{"compound": "Lu4SO7", "space_group": "No. 8", "method": "DFT-PBEsol", "⟨ε∞⟩": 5.002, "orientationally averaged refractive index in the long-wavelength limit": 2.236}
{"compound": "Sn3Ag12Sb", "space_group": "No. 42", "method": "DFT (r2SCAN)", "V/N [A^3/atom]": 19}
{"compound": "Bi4Rh", "space_group": "No. 12", "system": "neutral Rh monovacancy (V_Rh), 30-atom simulation cell", "method": "DFT (r2SCAN)", "D(E) averaged from about 0.4 eV below to about 0.4 eV above EF [states/eV per atom]": 0.517}
{"compound": "MoLa3O6", "space_group": "No. 148", "system": "neutral Cu interstitial defect (Cu_i), 40-atom simulation cell", "method": "PBEsol+DMFT", "remark": "not the ground state", "max. long-lived d moment (PM state) [Bohr magnetons]": 2.768, "maximum short-time (τ = 0) d-shell moment [Bohr magnetons]": 2.939}
{"compound": "Cu2ZnSiS4", "space_group": "Pmn21", "system": "W substituting for Si, 1 in 4", "method": "hybrid DFT (HSE06)", "calculated width of the largest electronic gap close to EF [eV]": 1.608, "calculated ε(lowest unoccupied) − ε(highest occupied) [eV]": 1.608, "total magnetic moment per cell [Bohr magnetons]": 2, "experimental value": "undoped Cu2ZnSiS4 (orthorhombic, wurtzite-derived, Pmn21): band gap 3.04 eV"}
{"compound": "InAg2Y5", "space_group": "No. 140", "system": "neutral Y monovacancy (V_Y) (14-fold site), 32-atom simulation cell", "method": "DFT (LDA)", "D(E) averaged from about 0.4 eV below to about 0.4 eV above EF [states/eV per atom]": 1.289}
{"compound": "BaInP", "space_group": "Pnma", "system": "(100) surface, 15.2 Å film", "method": "SG4", "D(E) averaged from about 0.2 eV below to about 0.2 eV above EF [states/eV per atom]": 0.418}
{"compound": "NiV3Ta2", "space_group": "No. 166", "system": "Nb on the Ta site (Nb_Ta), 1/8 substitution", "method": "HISS", "D(E) averaged from about 0.4 eV below to about 0.4 eV above EF [states/eV per atom]": 0.776}
{"compound": "FeCr4Nb5", "space_group": "No. 123", "system": "(110) facet, film thickness 8.6 Å", "method": "HSE03", "D(E) averaged from about 0.2 eV below to about 0.2 eV above EF [states/eV per atom]": 0.701, "DOS spin polarization near EF [%]": -26.38, "largest local magnetic moment (spin contribution) [Bohr magnetons]": 3.342}
{"compound": "Cu4AgGd", "space_group": "No. 216", "system": "Li on the Cu site (Li_Cu), 1/16 substitution", "method": "hybrid DFT (HSE06)", "D(E) averaged from about 0.4 eV below to about 0.4 eV above EF [states/eV per atom]": 0.375, "DOS spin polarization near EF [%]": -14.64, "total magnetic moment per cell [Bohr magnetons]": 29.77, "largest local magnetic moment (spin contribution) [Bohr magnetons]": 7.160}
{"compound": "beta-MoMgO4", "system": "In on the Mo site (In_Mo) (site 1 of 2), 1/4 substitution", "method": "DFT-PBEsol", "total magnetic moment per cell [Bohr magnetons]": 2.999}
{"compound": "AlHf3N", "space_group": "No. 63", "system": "Si on the Al site (Si_Al), 1/6 substitution", "method": "hybrid DFT (HSE06)", "D(E) averaged from about 0.4 eV below to about 0.4 eV above EF [states/eV per atom]": 0.374}
{"compound": "B2 RuAl", "space_group": "Pm-3m", "system": "Mo substituting for Ru, 1 in 16", "method": "optB88-vdW", "D(E) averaged from about 0.4 eV below to about 0.4 eV above EF [states/eV per atom]": 0.645}
{"compound": "AuZr", "space_group": "No. 129", "system": "Pd on the Au site (Pd_Au), 1/16 substitution", "method": "r2SCAN+SOC", "D(E) averaged from about 0.4 eV below to about 0.4 eV above EF [states/eV per atom]": 0.524}
{"compound": "AuPd2Si4", "space_group": "No. 166", "method": "AM05", "D(E) averaged from about 0.4 eV below to about 0.4 eV above EF [states/eV per atom]": 0.309}
{"compound": "Pb4GeSe5", "space_group": "No. 79", "method": "DFT (LDA)", "hole effective mass (harmonic mean over directions) [m_e]": 0.356}
{"compound": "Rh3TiZr2", "space_group": "No. 71", "method": "DFT-PBEsol", "lowest Γ-point phonon frequency excluding acoustic modes (imaginary reported as negative) [cm⁻¹]": 95.38}
{"compound": "Cs2GeBr6", "space_group": "No. 225", "system": "(111) facet, film thickness 12.3 Å", "method": "hybrid DFT (HSE06)", "⟨dNN⟩ [Å]": 2.785, "geometric slab thickness excluding atomic radii [Å]": 9.233, "minimum distance between any two atoms [Å]": 2.478}
{"compound": "PtCo4Ti", "space_group": "No. 216", "system": "Ir on the Co site (Ir_Co), 1/16 substitution", "method": "DFT (r2SCAN)", "remark": "doubtful", "lattice parameter a [Å]": 6.709, "doped-site bond distance d_avg, averaged over the 6 nearest neighbours [Å]": 2.451, "lattice volume change on a per-atom basis [%]": 1.986}
{"compound": "MgFe6P4", "space_group": "P-6m2", "system": "neutral Fe vacancy (4-fold site), 33-atom cell", "method": "SG4", "remark": "doubtful: the average over energy may be far from the value at the Fermi level itself, and can even change the other way", "D(E) averaged from about 0.4 eV below to about 0.4 eV above EF [states/eV per atom]": 0.999}
{"compound": "Cu2YO4", "space_group": "No. 88", "method": "PBEsol+DMFT", "max. long-lived d moment (PM state) [Bohr magnetons]": 0.324, "maximum short-time (τ = 0) d-shell moment [Bohr magnetons]": 0.863}
{"compound": "AuV4AsN2", "space_group": "No. 187", "system": "(11-20) facet, film thickness 4.5 Å", "method": "hybrid DFT (HSE06)", "remark": "doubtful: it includes the strain energy of another functional's geometry", "surface energy [J m-2]": 1.7}
{"compound": "Ti2WZr2C5", "space_group": "No. 160", "system": "B on the C site (B_C) (next to 3 Ti and 3 W), 1/20 substitution", "method": "SOGGA", "D(E) averaged from about 0.4 eV below to about 0.4 eV above EF [states/eV per atom]": 0.251}
{"compound": "FeScSi", "space_group": "No. 129", "system": "(100) facet, film thickness 9.7 Å", "method": "DFT (r2SCAN)", "remark": "doubtful", "D(E) averaged from about 0.2 eV below to about 0.2 eV above EF [states/eV per atom]": 0.660, "DOS spin polarization near EF [%]": -24.50, "largest local magnetic moment (spin contribution) [Bohr magnetons]": 2.425}
{"compound": "HfZrZn4", "system": "(100) film, about 8 Å thick ({11-20} on the underlying hexagonal axes)", "method": "DFT-PBEsol", "D(E) averaged from about 0.2 eV below to about 0.2 eV above EF [states/eV per atom]": 1.056}
{"compound": "chalcopyrite InAgS2", "space_group": "No. 122", "system": "Na on the Ag site (Na_Ag), doped with 25% sodium", "method": "hybrid DFT (HSE06)", "lattice parameter a [Å]": 5.997, "cell length c [Å]": 11.25, "doped-site bond distance d_avg, averaged over the 4 nearest neighbours [Å]": 2.684, "lattice volume change on a per-atom basis [%]": 1.893}
{"compound": "stannite CdAg2GeSe4", "space_group": "No. 121", "system": "(100) facet, film thickness 5.9 Å", "method": "hybrid DFT (HSE06)", "VBM depth below vacuum [eV]": 6.1}
{"compound": "SnZnCdSe4", "space_group": "No. 82", "system": "Sb on the Sn site (Sb_Sn), 1/5 substitution", "method": "hybrid DFT (HSE06)", "lattice parameter a [Å]": 5.869, "cell length c [Å]": 11.37, "doped-site bond distance d_avg, averaged over the 4 nearest neighbours [Å]": 2.637, "lattice volume change on a per-atom basis [%]": 0.727}
{"compound": "SnCr4S8", "space_group": "No. 216", "system": "(110) facet, film thickness 10.6 Å", "method": "TM", "total magnetic moment per atom [μB per atom]": 0.8}
{"compound": "CeOBiS2", "space_group": "No. 129", "method": "vdW-DF2", "D(E) averaged from about 0.2 eV below to about 0.2 eV above EF [states/eV per atom]": 1.661, "DOS spin polarization near EF [%]": 83.87, "largest local magnetic moment (spin contribution) [Bohr magnetons]": 0.694}
{"compound": "PdNi15Zr8Sb8", "space_group": "No. 156", "method": "DFT-PBEsol", "D(E) averaged from about 0.4 eV below to about 0.4 eV above EF [states/eV per atom]": 0.612}
{"compound": "LaS2", "space_group": "Pnma", "method": "evGW@r2SCAN", "calculated width of the largest electronic gap close to EF [eV]": 1.622, "calculated ε(lowest unoccupied) − ε(highest occupied) [eV]": 1.622}